First-principles data

Task: estimate the TASK result for an As vacancy near the interface of HfO2 on Ga-terminated GaAs(001) (7.6 Å into the GaAs from interface 1, the upper cation-terminated (001) face of GaAs against HfO2, at a site bonded to 4 Ga) (remark: one site in one model; the defect moves or rebonds away from this site; includes a wider rearrangement of the stack; the same calculation in HSE06 missed its lab check).
Answer: effective correlation energy U (negative for negative-U behavior), charge state -2 -0.76 eV

Q: What does HSE06 hybrid DFT give for O-site N near the a-HfO₂/a-InGaZn₄O₇ interface (at a depth of 2.9 Å in amorphous InGaZn₄O₇ from interface 2, with 1 Ga and 3 Zn nearest neighbors) (remark: one site in one model; includes a wider rearrangement of the stack; not converged with the cell's size; its depth differs with its charge; this method missed its lab check)?
A: The effective correlation energy U (negative for negative-U behavior), charge state +4 is 1.03 eV, the effective correlation energy U (negative for negative-U behavior), charge state +3 is 0.51 eV, the effective correlation energy U (negative for negative-U behavior), charge state +2 is -0.52 eV, the effective correlation energy U (negative for negative-U behavior), charge state +1 is 0.28 eV and the effective correlation energy U (negative for negative-U behavior), charge state 0 is -0.58 eV.